Simulation summary

| formula | symmetry | method | result |
|---|---|---|---|
| CrUF6 | C2/m | hybrid DFT (HSE06) | calculated least direct gap 2.39 eV |
| BaMg3Zn2 | C2/m | DFT (r2SCAN) | interband ε2 (3 eV) 7.4; interband ε2 (5 eV) 2.3 |
| GdS2Br2 | P-1 | r2SCAN+rVV10 | volume 32 Å³ per atom |
| ordered SrPd₂Ge₁.₅Si₀.₅ | P4̄m2, tetragonal | DFT (r2SCAN) | width of hyperbolic range 0.00 eV; mean interband ε2 from 800 to 2500 nm 37 |
| Ti₂MnPdPt₂Al₂ | P4̄m2, tetragonal | DFT (r2SCAN) | field gradient Vzz (Al) -0.37 ×10²¹ V/m²; field gradient's asymmetry (Al) 0.76; quadrupole coupling size (Al) 1.29 MHz; highest NQR line (Al) 0.356 MHz |
| YAu₄Bi | P6/mmm, hexagonal | DFT (r2SCAN) | unscreened plasma energy of free electrons 6.16 eV; least unscreened plasma energy over polarisations 5.35 eV; lowest plasmon 11.21 eV; plasmonic quality −ε1/ε2 at 633 nm 0.83; sunlight absorbed by an opaque piece 28 %; daylight through a 10 nm film 27 % |
| Ta₆MnIn | Pm3̄, cubic | DFT (r2SCAN) | bulk modulus 179 GPa |
| LaFeAl₉ | P6₃/mmc, hexagonal | DFT (r2SCAN) | electrons per atom (filled shells, Al 3p) 2.1; band centre from the Fermi level (filled shells, Al 3p) -3.83 eV |
| Zr₅Fe₃ | P4/mmm, tetragonal | DFT (r2SCAN) | mean Bader basin volume (Zr) 17.7 Å³; mean Bader basin volume (Fe) 19.2 Å³ |
| Ba₂Sn₂S₅ | C2/m, monoclinic | r2SCAN+rVV10 | electrons per atom (filled shells, Ba 5p) 6.0; band centre from the Fermi level (filled shells, Ba 5p) -13.54 eV; electrons per atom (filled shells, Sn 5s) 1.5; band centre from the Fermi level (filled shells, Sn 5s) -7.22 eV; electrons per atom (filled shells, Sn 5p) 1.9; electrons per atom (filled shells, S 3p) 4.9 |
| YAgTeS | R-3m | r2SCAN + SOC | valence spin splitting 0.00 meV; valence spin splitting coefficient α 0.00 eV Å; conduction spin splitting 0.00 meV; conduction spin splitting coefficient α 0.00 eV Å |
| KCaLaH6 | P-6 | DFT (r2SCAN) | electron density of states mass 4.3 m_e; effective density of conduction states at 300 K 2.2e+20 per cm³; distance to the next conduction band 0.20 eV; hole mass 1.7 m_e; hole density of states mass 3.6 m_e; effective density of valence states at 300 K 1.7e+20 per cm³ |